Within DD-PBE0 on HSE06 geometries, La on Zr's site next to La on Zr's site in ZrSiO4 (I41/amd) (charge +2, spin 2, about C2 symmetry) (remark: the defect's images may have set the spin's place) is found to have a net spin on all the La atoms of 0.02 electrons, a net spin on all the O atoms of 4.12 electrons, a net spin on all the Si atoms of -0.05 electrons and a net spin on all the Zr atoms of -0.08 electrons.
Within PBEsol on r2SCAN+rVV10 geometries, Ruddlesden-Popper Ba5Ti4O13 (stress-free, space group Fmm2, the ideal Ruddlesden-Popper cell's axes a ≤ b) (remark: not checked against measurements) is found to have a mean Born effective charge of Ba along a of 2.77 e, a mean Born effective charge of Ba along b of 2.77 e, a mean Born effective charge of Ba along c of 2.82 e, a mean Born effective charge of Ti along a of 6.12 e, a mean Born effective charge of Ti along b of 6.12 e and a mean Born effective charge of Ti along c of 6.10 e.
Within r²SCAN, a Zn atom (bonded to 4 O; 2.60 Å from the defect) at interstitial H (charge +1; as a hydroxyl; nearest metals Ga at 2.4 Å, Zn at 2.6 Å, Zn at 2.9 Å, Ga at 3.2 Å and Zn at 3.2 Å) in amorphous oxide of Ga and Zn in the atomic ratio 1:1 (remark: such values missed their lab check; a learned potential made the glass; includes a lasting rearrangement of the glass) is found to have a quadrupole coupling C_Q of ⁶⁷Zn of 30.8 MHz and a field-gradient asymmetry η of 0.62.
Fe_Ga at the Ga core of the 30° Shockley partial dislocation in GaSb (#216) (Burgers vector 1/6⟨112⟩, line along ⟨110⟩, glide plane (111), core structure: glide set, with its core atoms paired along the line, one defect per 17.3 Å of line) was studied in HSE06 on r2SCAN geometries (remark: the same calculation in r2SCAN missed its lab check in Si; includes the potential of a charged line, which depends on the cell; an electronic state is unsure), where its binding energy to the dislocation (positive if they attract, charge -1) equals 0.15 eV.
A nitrogen-on-oxygen antisite neighboring an oxygen-on-nitrogen antisite in sinoite (Si$_{2}$N$_{2}$O) (charge +1, spin 1/2, about C1 symmetry, nucleus: N with 2 Si at 1.66 to 1.70 Å, part of the defect and with the most spin) was studied in r2SCAN on HSE06 geometries, where its quadrupole coupling eQVzz/h of ¹⁴N equals 5.03 MHz and its net spin on the atom (in its Voronoi cell) equals 0.768 electrons.
the aq. reaction producing CH$_{3}$COOH + SiF$_{2}$(OH)(OCH$_{3}$) from CH$_{3}$C(O)OOH + SiF$_{2}$(OH)(CH$_{3}$) (non-ionized species at 1 mol·L⁻¹ in pure water, solvent not modeled explicitly) was studied in LC-ωPBE-D3(BJ)/SMD//B3LYP-D4 (remark: checked against only a few measurements), where its Gibbs energy of reaction at 25 °C equals -318.2 kJ/mol.
Within r2SCAN + T-matrix and Boltzmann transport, Gd on In's site in zinc-blende InAs (F-43m) (neutral, 1e20 defects/cm³) (remark: this method missed its lab check; the host's gap nearly or wholly closes in this functional) is found to have a mean phonon-defect scattering rate from the force-constant change alone (0.5 THz) of 0.30 ns⁻¹, a mean phonon-defect scattering rate from the force-constant change alone (1 THz) of 13 ns⁻¹, a mean phonon-defect scattering rate from the force-constant change alone (1.5 THz) of 58 ns⁻¹ and a mean phonon-defect scattering rate from the force-constant change alone (2 THz) of 23 ns⁻¹.
the reaction cyclo[C(CH)CHCHCHCH]* → CHCHCHCHCCH* on Hf/N-terminated HfN(100) was studied in harmonic transition-state theory on RPBE//rev-vdW-DF2, where its log10 of the forward rate constant in s⁻¹ (200 °C) equals -2.3, its log10 of the forward rate constant in s⁻¹ (300 °C) equals 0.5, its log10 of the forward rate constant in s⁻¹ (400 °C) equals 2.5 and its log10 of the backward rate constant in s⁻¹ (300 °C) equals 5.8.
Argon hopping between interstitial positions in Ti (#194) (highest-D direction, (001) in-plane) was studied in PBEsol + harmonic transition-state theory on rescaled r2SCAN geometries and vibrations (remark: not checked against measurements; most of the impurity would be trapped at vacancies, so a measured diffusivity would be lower), where its log10 of the diffusivity in m²/s (100 °C) equals -17.1, its log10 of the diffusivity in m²/s (400 °C) equals -12.0, its log10 of the diffusivity in m²/s (800 °C) equals -9.6, its activation energy of diffusion (Arrhenius slope at 400 °C) equals 0.85 eV and its log10 of the diffusion prefactor D0 in m²/s (400 °C) equals -5.6.
Within r2SCAN ΔSCF on r2SCAN+rVV10 geometries, a C atom (in C4H12NSi; bonded to 3 H and C; one of 2 alike) of the adsorbed product of the step SiH2(NEt2)2 → SiH2(NEt2)* + NEt2* on bare TiN(100) surface (surface coverage 0.86 nm⁻²) (remark: its lab check passed, but had no case like this; the program warned about the relaxation's electronic state; the product may have lower forms; the hole is probably overscreened in this small cell) is found to have a core-level C 1s binding energy (from the Fermi level, calibrated to one measured line) of 286.26 eV.
Within r2SCAN+rVV10, Mo(CO)6 on fluorinated anatase TiO2(101), 5.2 terminal + 5.2 bridging F per nm² (adsorbed without dissociation, 0.86/nm²) (remark: the gap nearly closes, so it's sensitive to the cell and method) is found to have a deformation energy of the surface of 0.02 eV, a deformation energy of the adsorbate of 0.01 eV, an interaction energy of the deformed adsorbate and surface of -0.53 eV and a nonlocal dispersion term of the adsorption energy of -0.37 eV.
Within HSE, an iron dopant on a gallium site neighboring a missing gallium atom in wurtzite GaN (M$_{tot}$ = 5 μ_B at q = -1, M$_{tot}$ = 6 μ_B at q = -2) (remark: may be a broken-symmetry spin state; the spin is unsure; the carrier's state changes on the way, so the curve is extrapolated; from an extrapolated curve; such barriers missed their lab check, and real ones can be far lower) is found to have a classical capture barrier from the configuration-coordinate curves (electron capture at charge -1) of 0.45 eV.